First-principles data

Crystal	Symmetry	Method	Remark	Result
RbCrTe2	R3m, #160	r²SCAN with spin–orbit coupling	-	magneto-crystalline anisotropy energy density K_MCA 0.22 MJ/m³; magneto-crystalline anisotropy energy E_MCA 0.17 meV per magnetic atom; anisotropy field 2.0 T; magnetic hardness parameter κ 1.85; theoretical (BH)_max 16 kJ/m³
a-FeGaB (atomic ratio Fe:Ga:B = 58:20:22)	-	r²SCAN	a learned potential made the glass	E-modulus 110.074 GPa
La5Ni2Al	I4/mcm, #140	r²SCAN	-	spin polarisation at the Fermi level -17 %
SrIr6SiAs3	P-6m2, #187	r²SCAN	-	single-crystal elastic constant C44 20.7 GPa
BaIrSn2Ge	I4mm, #107	r²SCAN	-	iridium electric field gradient (V_zz) -1.78 ×10²¹ V/m²; η of the EFG at Ir 0.00
LuIr2	Fd-3m, #227	r²SCAN	-	iridium electric field gradient (V_zz) -21.8 ×10²¹ V/m²; η of the EFG at Ir 0.00; abs(C_Q) for Ir 430 MHz; highest Ir NQR frequency 215 MHz
TiPd5Au2	I4/mmm, #139	r²SCAN	-	gold electric field gradient (V_zz) 3.57 ×10²¹ V/m²; η of the EFG at Au 0.00
Rb3BiF7	Cm, #8	r²SCAN	-	density of states effective mass for electrons 10 m₀; effective DOS N_c (T = 300 K) 7.9e+20 per cm³; m_h* 18 m₀; density-of-states mass m_d* for holes 14 m₀; hole effective density of states (Nv) at 300 K 1.4e+21 per cm³; valence-band separation E_v1 − E_v2 within the VBM spin channel 1.48 eV
Ti2Fe2Ir2InGa	P-4m2, #115	r²SCAN with spin–orbit coupling	-	m_orb(Fe) for M ∥ c 0.063 Bohr magnetons; m_orb(Ir) for M ∥ c 0.025 Bohr magnetons; local orbital moment on Fe for spin quantisation along the a axis 0.073 Bohr magnetons; local orbital moment on Ir for spin quantisation along the a axis 0.009 Bohr magnetons
melt-quenched amorphous SbTe (atomic ratio Sb:Te = 48:52)	-	r²SCAN with HSE06's shift	a learned potential made the glass; this method failed a lab check: Tauc gap, between like materials	theoretical Tauc optical gap 0.583 eV
melt-quenched amorphous GeTe (atomic ratio Ge:Te = 12:88)	-	r²SCAN with HSE06's shift	a learned potential made the glass; this method failed a lab check: Tauc gap, between like materials	theoretical Tauc optical gap 0.583 eV
LaPdAs	P63/mmc, #194	HSE06 with spin–orbit coupling	-	intrinsic Seebeck coefficient along the c axis at 600 K -28 μV/K